Calculated properties

Q: What does r²SCAN+rVV10 give for BCl3 on OH/H-terminated AlN(10-10), one OH per top Al and one H per top N (associative (non-dissociative) adsorption at 1.08 nm⁻²) (remark: the surface is metastable, as it has a lower form; a bond of the surface opens)?
A: The adsorption-induced deformation energy of the surface is 2.69 eV, the adsorbate preparation energy is 2.12 eV, the interaction energy between the deformed adsorbate and the deformed surface is -6.43 eV, the nonlocal vdW term of the adsorption energy is -0.35 eV, the zero-point energy change upon adsorption (ΔZPE) is 0.03 eV and the highest harmonic wavenumber of the adsorbate is 1219 cm⁻¹.

Task: estimate the r²SCAN+rVV10 result for PH3 on clean RuO2(110) (associative (non-dissociative) adsorption at 0.85 nm⁻²) (remark: the slab's magnetism is unchecked; the slab's magnetism is probably much exaggerated; at best metastable, as a reacted form is lower in r2SCAN+rVV10).
Answer: adsorption-induced deformation energy of the surface 0.20 eV, adsorbate preparation energy 0.12 eV, interaction energy between the deformed adsorbate and the deformed surface -1.95 eV, nonlocal vdW term of the adsorption energy -0.24 eV, zero-point energy change upon adsorption (ΔZPE) 0.10 eV and highest harmonic wavenumber of the adsorbate 2466 cm⁻¹

Q: What does r²SCAN+rVV10 give for SiMe3(NHSiMe3) adsorbed on bare Ti(0001) (associative (non-dissociative) adsorption at 0.84 nm⁻²) (remark: the slab's magnetism is unchecked; the slab's magnetism is probably much exaggerated; at best metastable, as a reacted form is lower in r2SCAN+rVV10)?
A: The adsorption-induced deformation energy of the surface is 0.34 eV, the adsorbate preparation energy is 0.45 eV, the interaction energy between the deformed adsorbate and the deformed surface is -1.50 eV and the nonlocal vdW term of the adsorption energy is -0.67 eV.

Q: What does r²SCAN+rVV10 give for C5H5N/bare IrO2(110) (associative (non-dissociative) adsorption at 0.83 nm⁻²) (remark: the thin slab distorts)?
A: The adsorption-induced deformation energy of the surface is 0.18 eV, the adsorbate preparation energy is 0.04 eV, the interaction energy between the deformed adsorbate and the deformed surface is -3.12 eV and the nonlocal vdW term of the adsorption energy is -0.42 eV.

Q: What does r²SCAN+rVV10 give for Ta(NMe2)5 adsorbed on fluorinated rutile TiO2(110), with 5.2 terminal F and 5.2 bridging F per nm² (associative (non-dissociative) adsorption at 0.87 nm⁻²) (remark: the gap nearly closes, so it's sensitive to the cell and method; the surface is metastable, as it has a lower form; at best metastable, as a reacted form is lower in r2SCAN+rVV10)?
A: The adsorption-induced deformation energy of the surface is 0.57 eV, the adsorbate preparation energy is 0.75 eV, the interaction energy between the deformed adsorbate and the deformed surface is -2.95 eV and the nonlocal vdW term of the adsorption energy is -0.69 eV.

Task: estimate the r²SCAN+rVV10 result for trimethylindium on a clean nickel (100) surface (associative (non-dissociative) adsorption at 1.04 nm⁻²) (remark: at best metastable, as a reacted form is lower in r2SCAN+rVV10).
Answer: adsorption-induced deformation energy of the surface 0.14 eV, adsorbate preparation energy 0.13 eV, interaction energy between the deformed adsorbate and the deformed surface -1.04 eV and nonlocal vdW term of the adsorption energy -0.42 eV

Q: What does r²SCAN+rVV10 give for Ta(NtBu)(NEt2)3 adsorbed on Ge(100)-(2×1), with one H on each dimer atom (coverage 0.39 per nm², intact)?
A: The adsorption-induced deformation energy of the surface is 0.01 eV, the adsorbate preparation energy is 0.01 eV, the interaction energy between the deformed adsorbate and the deformed surface is -0.83 eV and the nonlocal vdW term of the adsorption energy is -0.66 eV.

Task: estimate the r²SCAN+rVV10 result for hexafluoroacetylacetone (enol) adsorbed on Si(110), with one H on each top Si atom (associative (non-dissociative) adsorption at 0.80 nm⁻²) (remark: at best metastable, as a reacted form is lower in r2SCAN+rVV10).
Answer: adsorption-induced deformation energy of the surface 0.01 eV, adsorbate preparation energy 0.01 eV, interaction energy between the deformed adsorbate and the deformed surface -0.47 eV and nonlocal vdW term of the adsorption energy -0.34 eV

Task: estimate the r²SCAN+rVV10 result for CoCp2 adsorbed on bare Al(111) (associative (non-dissociative) adsorption at 0.91 nm⁻²).
Answer: adsorption-induced deformation energy of the surface 0.00 eV, adsorbate preparation energy 0.02 eV, interaction energy between the deformed adsorbate and the deformed surface -0.74 eV and nonlocal vdW term of the adsorption energy -0.37 eV

Task: estimate the r²SCAN+rVV10 result for N2O on GaN(0001) terminated by a 3:1 mix of NH2 and NH3 on the top Ga atoms (associative (non-dissociative) adsorption at 0.95 nm⁻²) (remark: the slab has an unscreened polarization field).
Answer: adsorption-induced deformation energy of the surface 0.01 eV, adsorbate preparation energy 0.00 eV, interaction energy between the deformed adsorbate and the deformed surface -0.23 eV, nonlocal vdW term of the adsorption energy -0.12 eV, zero-point energy change upon adsorption (ΔZPE) 0.01 eV and highest harmonic wavenumber of the adsorbate 2343 cm⁻¹

Task: estimate the r²SCAN+rVV10 result for atomic N adsorbed on amorphous Si2N2O with 1.7 NH2, 3.4 OH and 3.4 NH per nm² (areal density of adsorbates: 0.85 nm⁻²) (remark: one small patch, and a learned potential made the glass; the surface is metastable, as it has a lower form; a bond of the surface opens).
Answer: adsorption-induced deformation energy of the surface 2.41 eV, interaction energy between the deformed adsorbate and the deformed surface -5.14 eV, nonlocal vdW term of the adsorption energy -0.12 eV, zero-point energy change upon adsorption (ΔZPE) 0.11 eV and highest harmonic wavenumber of the adsorbate 1176 cm⁻¹

Task: estimate the r²SCAN+rVV10 result for SiF4 adsorbed on amorphous HfO2 with 6.7 F per nm² (coverage 0.84 per nm², intact) (remark: one small patch, and a learned potential made the glass; the surface is metastable, as it has a lower form; a bond of the surface opens).
Answer: adsorption-induced deformation energy of the surface 2.79 eV, adsorbate preparation energy 3.74 eV, interaction energy between the deformed adsorbate and the deformed surface -7.62 eV, nonlocal vdW term of the adsorption energy -0.33 eV, zero-point energy change upon adsorption (ΔZPE) 0.04 eV and highest harmonic wavenumber of the adsorbate 1009 cm⁻¹

Q: What does r²SCAN+rVV10 give for H2O2 adsorption on fluorinated rutile-phase SnO2(110) (4.7 F_t and 4.7 F_br per nm²) (associative (non-dissociative) adsorption at 0.78 nm⁻²) (remark: the gap nearly closes, so it's sensitive to the cell and method)?
A: The adsorption-induced deformation energy of the surface is 0.11 eV, the adsorbate preparation energy is 0.18 eV, the interaction energy between the deformed adsorbate and the deformed surface is -0.95 eV, the nonlocal vdW term of the adsorption energy is -0.16 eV, the zero-point energy change upon adsorption (ΔZPE) is 0.07 eV and the highest harmonic wavenumber of the adsorbate is 3511 cm⁻¹.

Task: estimate the r²SCAN+rVV10 result for SiH2(NHtBu)2 adsorbed on bare Pt(111) (associative (non-dissociative) adsorption at 0.60 nm⁻²) (remark: at best metastable, as a reacted form is lower in r2SCAN+rVV10).
Answer: adsorption-induced deformation energy of the surface 0.01 eV, adsorbate preparation energy 0.10 eV, interaction energy between the deformed adsorbate and the deformed surface -1.17 eV and nonlocal vdW term of the adsorption energy -0.76 eV

Q: What does r²SCAN+rVV10 give for NH2 on β-Si3N4(0001) with 6.0 Cl and 6.0 NH per nm² (associative (non-dissociative) adsorption at 0.67 nm⁻²) (remark: at best metastable, as a reacted form is lower in r2SCAN+rVV10)?
A: The adsorption-induced deformation energy of the surface is 0.12 eV, the adsorbate preparation energy is 0.01 eV, the interaction energy between the deformed adsorbate and the deformed surface is -0.30 eV, the nonlocal vdW term of the adsorption energy is -0.12 eV, the zero-point energy change upon adsorption (ΔZPE) is 0.09 eV and the highest harmonic wavenumber of the adsorbate is 3459 cm⁻¹.

Task: estimate the r²SCAN+rVV10 result for W(CO)6 on fluorinated bixbyite Y2O3(111) (3.1 bridging F/nm²) (associative (non-dissociative) adsorption at 0.52 nm⁻²).
Answer: adsorption-induced deformation energy of the surface 1.28 eV, adsorbate preparation energy 1.94 eV, interaction energy between the deformed adsorbate and the deformed surface -4.52 eV and nonlocal vdW term of the adsorption energy -0.59 eV

Task: estimate the r²SCAN+rVV10 result for atomic N adsorbed on GaAs(100)-(2×2), ending in As-S pairs (areal density of adsorbates: 0.78 nm⁻²).
Answer: adsorption-induced deformation energy of the surface 1.81 eV, interaction energy between the deformed adsorbate and the deformed surface -5.66 eV, nonlocal vdW term of the adsorption energy -0.08 eV, zero-point energy change upon adsorption (ΔZPE) 0.09 eV and highest harmonic wavenumber of the adsorbate 727 cm⁻¹

Task: estimate the r²SCAN+rVV10 result for BCl3 adsorbed on bare rutile GeO2(110) (coverage 0.93 per nm², intact) (remark: at best metastable, as a reacted form is lower in r2SCAN+rVV10).
Answer: adsorption-induced deformation energy of the surface 0.05 eV, adsorbate preparation energy 0.02 eV, interaction energy between the deformed adsorbate and the deformed surface -0.81 eV, nonlocal vdW term of the adsorption energy -0.39 eV, zero-point energy change upon adsorption (ΔZPE) 0.02 eV and highest harmonic wavenumber of the adsorbate 988 cm⁻¹

Q: What does r²SCAN+rVV10 give for CHF3/hydroxylated β-Ga2O3(010) with terminal and bridging OH coverages of 5.8 and 5.8 nm⁻² respectively (associative (non-dissociative) adsorption at 0.73 nm⁻²)?
A: The adsorption-induced deformation energy of the surface is 0.07 eV, the adsorbate preparation energy is 0.03 eV, the interaction energy between the deformed adsorbate and the deformed surface is -0.69 eV, the nonlocal vdW term of the adsorption energy is -0.24 eV, the zero-point energy change upon adsorption (ΔZPE) is 0.02 eV and the highest harmonic wavenumber of the adsorbate is 3126 cm⁻¹.

Task: estimate the r²SCAN+rVV10 result for PH3 adsorbed on hydroxylated MgO(111), with 13.1 bridging OH per nm² (associative (non-dissociative) adsorption at 1.09 nm⁻²).
Answer: adsorption-induced deformation energy of the surface 0.01 eV, adsorbate preparation energy 0.00 eV, interaction energy between the deformed adsorbate and the deformed surface -0.21 eV, nonlocal vdW term of the adsorption energy -0.12 eV, zero-point energy change upon adsorption (ΔZPE) 0.03 eV and highest harmonic wavenumber of the adsorbate 2403 cm⁻¹

Q: What does r²SCAN+rVV10 give for RuCp2 adsorbed on fluorinated bixbyite In2O3(111), with 10.1 F per nm² (associative (non-dissociative) adsorption at 0.56 nm⁻²) (remark: the gap nearly closes, so it's sensitive to the cell and method; one of several forms of this termination)?
A: The adsorption-induced deformation energy of the surface is 0.19 eV, the adsorbate preparation energy is 0.02 eV, the interaction energy between the deformed adsorbate and the deformed surface is -1.15 eV and the nonlocal vdW term of the adsorption energy is -0.50 eV.

Task: estimate the r²SCAN+rVV10 result for MgCp2 adsorbed on bare RuAl(110) (associative (non-dissociative) adsorption at 1.00 nm⁻²) (remark: partly dissociated, with a bond stretched by over 18%; at best metastable, as a reacted form is lower in r2SCAN+rVV10).
Answer: adsorption-induced deformation energy of the surface 0.22 eV

Q: What does r²SCAN+rVV10 give for Ta(NtBu)(NEt2)3 adsorbed on bare Si0.5Ge0.5(100), with buckled dimers (p(2×2)) (associative (non-dissociative) adsorption at 0.41 nm⁻²) (remark: partly dissociated, with a bond stretched by over 18%; one random arrangement of the alloy)?
A: The adsorption-induced deformation energy of the surface is 0.75 eV, the adsorbate preparation energy is 3.34 eV, the interaction energy between the deformed adsorbate and the deformed surface is -6.77 eV and the nonlocal vdW term of the adsorption energy is -1.14 eV.

Task: estimate the r²SCAN+rVV10 result for adsorbed ZrCl4 on the clean (001) face of tetragonal W2N (isostructural with β-Mo2N) (associative (non-dissociative) adsorption at 0.68 nm⁻²) (remark: the surface is metastable, as it has a lower form).
Answer: adsorption-induced deformation energy of the surface 0.53 eV, adsorbate preparation energy 2.80 eV, interaction energy between the deformed adsorbate and the deformed surface -8.39 eV, nonlocal vdW term of the adsorption energy -0.84 eV, zero-point energy change upon adsorption (ΔZPE) 0.04 eV and highest harmonic wavenumber of the adsorbate 308 cm⁻¹

Q: What does r²SCAN+rVV10 give for WF6 adsorbate on a bare m-ZrO2(001) slab (associative (non-dissociative) adsorption at 0.93 nm⁻²) (remark: the surface is metastable, as it has a lower form; at best metastable, as a reacted form is lower in r2SCAN+rVV10; a bond of the surface opens)?
A: The adsorption-induced deformation energy of the surface is 4.35 eV, the adsorbate preparation energy is 5.00 eV, the interaction energy between the deformed adsorbate and the deformed surface is -12.91 eV and the nonlocal vdW term of the adsorption energy is -0.54 eV.

Task: estimate the r²SCAN+rVV10 result for ZrCl4 adsorbed on a free monolayer of MoSe2 (coverage 0.66 per nm², intact).
Answer: adsorption-induced deformation energy of the surface 0.00 eV, adsorbate preparation energy 0.02 eV, interaction energy between the deformed adsorbate and the deformed surface -0.48 eV, nonlocal vdW term of the adsorption energy -0.35 eV, zero-point energy change upon adsorption (ΔZPE) 0.01 eV and highest harmonic wavenumber of the adsorbate 419 cm⁻¹

Task: estimate the r²SCAN+rVV10 result for InMe3 adsorbed on α-cristobalite SiO2(101) with 4.9 Si-H per nm² (associative (non-dissociative) adsorption at 0.61 nm⁻²).
Answer: adsorption-induced deformation energy of the surface 0.03 eV, adsorbate preparation energy 0.03 eV, interaction energy between the deformed adsorbate and the deformed surface -0.62 eV and nonlocal vdW term of the adsorption energy -0.31 eV

Task: estimate the r²SCAN+rVV10 result for Ti(OiPr)4 adsorbed on W(110), with half a layer of O in threefold hollows (2×1) (associative (non-dissociative) adsorption at 0.59 nm⁻²).
Answer: adsorption-induced deformation energy of the surface 0.74 eV, adsorbate preparation energy 1.58 eV, interaction energy between the deformed adsorbate and the deformed surface -4.80 eV and nonlocal vdW term of the adsorption energy -1.42 eV

Q: What does r²SCAN+rVV10 give for N2 adsorbed on bare wurtzite-phase ZnO(10-10) (associative (non-dissociative) adsorption at 0.75 nm⁻²)?
A: The adsorption-induced deformation energy of the surface is 0.03 eV, the adsorbate preparation energy is 0.00 eV, the interaction energy between the deformed adsorbate and the deformed surface is -0.34 eV, the nonlocal vdW term of the adsorption energy is -0.11 eV, the zero-point energy change upon adsorption (ΔZPE) is 0.03 eV and the highest harmonic wavenumber of the adsorbate is 2430 cm⁻¹.

Q: What does r²SCAN+rVV10 give for AcOH/Au(111) (clean surface) (associative (non-dissociative) adsorption at 0.86 nm⁻²) (remark: the real surface's reconstruction is left out)?
A: The adsorption-induced deformation energy of the surface is 0.01 eV, the adsorbate preparation energy is 0.03 eV, the interaction energy between the deformed adsorbate and the deformed surface is -0.56 eV and the nonlocal vdW term of the adsorption energy is -0.25 eV.

Q: What does r²SCAN+rVV10 give for O3 adsorbed on amorphous Ta2O5 with 4.7 OH per nm² (coverage 0.79 per nm², intact) (remark: the gap nearly closes, so it's sensitive to the cell and method; one small patch, and a learned potential made the glass; the surface is metastable, as it has a lower form)?
A: The adsorption-induced deformation energy of the surface is 0.03 eV, the adsorbate preparation energy is 0.01 eV, the interaction energy between the deformed adsorbate and the deformed surface is -0.52 eV, the nonlocal vdW term of the adsorption energy is -0.17 eV, the zero-point energy change upon adsorption (ΔZPE) is 0.04 eV and the highest harmonic wavenumber of the adsorbate is 1176 cm⁻¹.